DFT results

beta-Ga2O3, N-vacancy pair (N(O)–V(Ga)), Ga site: 4-fold O coordination, mean distance 1.84 Å, O site: 3-fold Ga coordination, mean distance 1.91 Å, net moment 1 μB (q = +3) and 0 μB (q = +2), metastable geometry for q = +2 / HSE06 hybrid DFT (remark: one charge is never the lowest (negative U); the same atoms are lower as another defect; it has rearranged away from the named sites; such barriers missed their lab check, and real ones can be far lower) / classical electron capture barrier at charge +3 from the configuration coordinate diagram 0.03 eV / activation barrier for capture of an electron at charge +3, Marcus model 0.03 eV
bixbyite In2O3 (Ia-3), Mo on In's site next to a vacancy of In, charge +1, spin 1/2, on the In site with 6 O at a mean 2.18 Å and the In site with 6 O at a mean 2.19 Å, about C1 symmetry, nucleus: In with 6 O at 2.11 to 2.27 Å, 2.22 Å from the atom with the most spin / r2SCAN on HSE06 geometries (remark: this charge is never the stable one; the isotropic part lacks core polarization) / ¹¹⁵In isotropic hyperfine constant -80.6 MHz / axial hyperfine parameter b for indium-115 (with A∥ = a + 2b) -2.74 MHz
reaction Al(iPr-amd)I2* → Al(iPr-amd)I* + I* on Al/Cu-terminated θ-CuAl2(101), iPr-amd: N,N'-diisopropylacetamidinate / optB88-vdW//rev-vdW-DF2 (remark: the same calculation in rev-vdW-DF2 missed its lab check) / forward activation barrier from the adsorbed reactant 0.07 eV / apparent activation barrier, referenced to the gas-phase reactant -1.38 eV
regular silicon-oxygen bond near the interface of amorphous La2O3 on amorphous SiO2, 2.7 Å into the amorphous SiO2 from interface 1, total charge 0, reaction: Si-O + NH3 → Si-NH2 + H-O / HSE06 + transition-state theory with a kT/h prefactor (remark: one path at one site in one model; not checked against measurements) / base-10 logarithm of the zero-point-corrected forward rate in s⁻¹ at 125 °C -17.8 / base-10 logarithm of the zero-point-corrected forward rate in s⁻¹ at 400 °C -5.0 / log10(k_reverse [s⁻¹]) at 125 °C, incl. ZPE -19.3 / log10(k_reverse [s⁻¹]) at 400 °C, incl. ZPE -5.9
ZrSiO4 (I41/amd), Al on Si's site, net spin 1 μB at charge 0 and 0 μB at charge -1 / DD-r2SCAN + one-dimensional multiphonon theory with HSE06 coupling (remark: the same atoms are lower as another defect; the carrier changes its orbital on the way; from an extrapolated curve; near or past the s-wave limit, so it only shows fast capture; such values missed their lab check badly, and real capture can be far faster) / hole trapping cross-section at 300 K, direct multiphonon mechanism, trap charge -1 before capture 2.8e-12 cm²
a-In-Ga-O (cation ratio In:Ga = 1:5), O atom (neighbours Ga at 1.83 Å (which has 4 O), Ga at 1.86 Å (4 O), In at 2.07 Å (5 O)), melt-quench model no. 6, without defects, 1 eV smearing, energy calibration from the experimental ZnO peak position / LAK with a full core hole on r2SCAN geometries (remark: such values missed their lab check; a learned potential made the glass) / oxygen K-edge XAS onset (0.25 Mb cross-section threshold) 532.76 eV / normalized first moment of the O K-edge XAS spectrum over 528–548 eV 538.68 eV / O K-edge XAS peak position (1st of 3 peaks) 534.8 eV / energy of the 2nd of 3 peaks in the O K-edge XANES 540.3 eV / hν at O K-edge XAS peak 3 of 3 544.1 eV
initially bare rutile SnO2(110), after adsorbing 3.1 HF per nm², 1.29 nm² cell / r2SCAN+rVV10 (remark: from a provisional projection; sensitive to the slab's thickness) / ICOHP_avg,before of retained Sn–O back bonds for surface Sn that ends up bonded to 1 added F -5.00 eV / back-bond strength as mean ICOHP after modification, intact Sn–O bonds of surface Sn bonded to 1 added F -4.54 eV
cubic Mo (Im-3m), Cu_Mo-C_i pair, supercell with 108 lattice sites / r2SCAN meta-GGA / Cu–C separation in the most stable configuration found 1.89 Å
Al3Sc (Pm-3m), free-standing 2.03 nm diameter [110] nanowire, 110 atoms per repeat, as Al82Sc28, 300 K, current along the wire / PBEsol on rescaled r2SCAN geometries (remark: not checked against measurements; a slightly lower magnetic state may exist) / conductance in the ballistic limit (Fermi energy shifted by -0.2 eV) 14.4 G₀ / conductance in the ballistic limit (Fermi energy shifted by -0.1 eV) 14.9 G₀ / conductance in the ballistic limit (Fermi energy shifted by +0.1 eV) 12.9 G₀ / conductance in the ballistic limit (Fermi energy shifted by +0.2 eV) 10.8 G₀
a-In–Ga–Zn–O with cation ratio In:Ga:Zn = 2:1:3, O atom (bonded to 3 In and 1 Zn at 2.00 to 2.27 Å), quenched, defect-free, sample ID 3 / HSE06 on r2SCAN geometries (remark: such values missed their lab check; a learned potential made the glass) / ¹⁷O quadrupole coupling constant (C_Q) 4.46 MHz
Si₂Ge≡Si• defect at a HfO2/SiO2 dielectric on Si0.75Ge0.25(001) pseudomorphic to Si, 0.4 Å into the Si0.75Ge0.25 from interface 1, the upper (001) face of Si0.75Ge0.25 against SiO2, total charge 0, reaction: Si-H + HF → Si-F + H2 / RPBE + transition-state theory with a kT/h prefactor (remark: one path at one site in one model; not checked against measurements) / base-10 logarithm of the zero-point-corrected forward rate in s⁻¹ at 125 °C -13.3 / base-10 logarithm of the zero-point-corrected forward rate in s⁻¹ at 400 °C -2.4 / log10(k_reverse [s⁻¹]) at 125 °C, incl. ZPE -17.4 / log10(k_reverse [s⁻¹]) at 400 °C, incl. ZPE -4.8
the reaction Ru(C6H6)(chd)* → Ru(cyclo[CCHCHCHCHCH])(chd)* + H* on Ru(10-15) precovered with 11.8 H per nm², 1.69 nm² cell, chd: 1,3-cyclohexadiene / r2SCAN+rVV10//rev-vdW-DF2 (remark: the same calculation in rev-vdW-DF2 missed its lab check on clean surfaces' barriers; an adsorbate's ring lies on the surface, and has nearly left its metal) / forward activation barrier from the adsorbed reactant 0.91 eV